Calculated properties

crystal & symmetry & case & functional & remark & result & measured \\
\hline
FeBi2F8 & C2/m, No. 12 & (100) surface, film thickness 9.3 Å & HSE06 hybrid DFT & - & magnetic moment per atom 0.36 μB/atom & - \\
VNi5As & P4/mmm, No. 123 & - & DFT (PBEsol) & - & DOS near EF (about ±0.4 eV) 0.945 states/eV per atom; spin polarization P close to the Fermi level 18.83 %; largest atomic spin magnetic moment 0.586 μ_B & - \\
CdSnSCl2 & Cmcm, No. 63 & - & HSE06 hybrid DFT & - & computed bandgap 3.28 eV & CdSnSCl2 (orthorhombic): band gap 2.87 eV \\
In2Si2O7 & Fd-3m & As substituting for O (4-fold site), 1 in 28 & DFT-LDA & doubtful: it includes the strain energy of another functional's geometry & substitutional energy 9.39 eV & - \\
V3Ag2SbS6 & P-62m, No. 189 & neutral vanadium-site vacancy (v_V), 36-atom supercell, elemental reference states & DFT (PBEsol) & - & E_f 5.05 eV & - \\
Ni3S4 & I41/amd & Cr substituting for Ni (4-fold site), 1 in 12 & SevenNet-0 (machine-learned potential) & - & substitutional energy 0.19 eV & - \\
TiRh3 & Pm-3m & (111) surface, 11.0 Å film & HSE06 hybrid DFT & doubtful: it includes the strain energy of another functional's geometry & surface energy σ 2.34 J/m2 & - \\
EuGe2-type BaSi2 & - & tungsten substituting for barium (W_Ba), substitution level 1/9 & vdW-DF2 & - & substitutional energy 4.08 eV & - \\